Ti2CrIr2NiAl2 in P-4m2 was studied in PBEsol+DMFT, where its largest lasting magnetic moment of any d shell in the paramagnetic regime equals 1.515 μ_B, its maximum short-time (τ = 0) d-shell moment equals 2.409 μ_B and its ratio of the quasiparticle effective mass to the band mass equals 2.202.
Within PBEsol+DMFT, Cr5Ru3 in Cmmm is found to have a largest lasting magnetic moment of any d shell in the paramagnetic regime of 0.359 μ_B, a maximum short-time (τ = 0) d-shell moment of 2.070 μ_B and a ratio of the quasiparticle effective mass to the band mass of 1.316.
Ca2PtNi3P4 in P-4m2 was studied in PBEsol+DMFT, where its largest lasting magnetic moment of any d shell in the paramagnetic regime equals 0.143 μ_B, its maximum short-time (τ = 0) d-shell moment equals 1.000 μ_B and its ratio of the quasiparticle effective mass to the band mass equals 1.203.
Within PBEsol+DMFT, Ni3Zn in I4/mmm is found to have a largest lasting magnetic moment of any d shell in the paramagnetic regime of 0.252 μ_B, a maximum short-time (τ = 0) d-shell moment of 0.997 μ_B and a ratio of the quasiparticle effective mass to the band mass of 1.951.
Rh in Fm-3m (+2% uniaxial strain along [110], other dimensions held) was studied in PBEsol+DMFT, where its largest lasting magnetic moment of any d shell in the paramagnetic regime equals 0.140 μ_B, its maximum short-time (τ = 0) d-shell moment equals 1.329 μ_B and its ratio of the quasiparticle effective mass to the band mass equals 1.237.
VGe2 in P6222 (-2% biaxial strain in the (0001) plane) was studied in PBEsol+DMFT, where its largest lasting magnetic moment of any d shell in the paramagnetic regime equals 0.291 μ_B, its maximum short-time (τ = 0) d-shell moment equals 1.895 μ_B and its ratio of the quasiparticle effective mass to the band mass equals 1.291.
Na2PdSe2 in Cmc2_1 was studied in PBEsol+DMFT, where its largest lasting magnetic moment of any d shell in the paramagnetic regime equals 0.018 μ_B and its maximum short-time (τ = 0) d-shell moment equals 0.768 μ_B.
Within PBEsol+DMFT, CuCoSnTe4 in Imma is found to have a largest lasting magnetic moment of any d shell in the paramagnetic regime of 0.265 μ_B, a maximum short-time (τ = 0) d-shell moment of 1.391 μ_B and a ratio of the quasiparticle effective mass to the band mass of 1.217.
Within PBEsol+DMFT, CuS2O7 in P-1 (at 3 gigapascals) is found to have a largest lasting magnetic moment of any d shell in the paramagnetic regime of 0.944 μ_B and a maximum short-time (τ = 0) d-shell moment of 0.977 μ_B.
Lu3NiGa2Al3 in P-62m was studied in PBEsol+DMFT, where its largest lasting magnetic moment of any d shell in the paramagnetic regime equals 0.026 μ_B, its maximum short-time (τ = 0) d-shell moment equals 1.005 μ_B and its ratio of the quasiparticle effective mass to the band mass equals 1.029.
Within PBEsol+DMFT, Ni2Mo3O8 in P63mc (+2% uniaxial strain along [0001], other dimensions held) (remark: doubtful: a label or description may not fit the structure that was computed) is found to have a largest lasting magnetic moment of any d shell in the paramagnetic regime of 1.878 μ_B and a maximum short-time (τ = 0) d-shell moment of 1.926 μ_B.
Within PBEsol+DMFT, cubic perovskite BaNbO3 in Pm-3m (+2% biaxial strain in the (110) plane) is found to have a largest lasting magnetic moment of any d shell in the paramagnetic regime of 0.227 μ_B, a maximum short-time (τ = 0) d-shell moment of 1.492 μ_B and a ratio of the quasiparticle effective mass to the band mass of 1.263.